{"formula": "α-cristobalite SiO2(101) with single silanols (one OH per surface Si) at 4.9 per nm²", "case": "reaction O-Ni(acac)* + H2S → O-Ni(SH)* + Hacac (co-reactant's ligand exchange; following O-H* + Ni(acac)2 → O-Ni(acac)* + Hacac; the grafted Ni is bonded to one O and one OH of the surface), 1.63 nm² simulation cell", "xc": "r²SCAN+rVV10", "r(Ni-S), bond formed, in the product geometry [angstrom]": 2.14, "r(H-O), bond formed, in the product geometry [angstrom]": 0.96}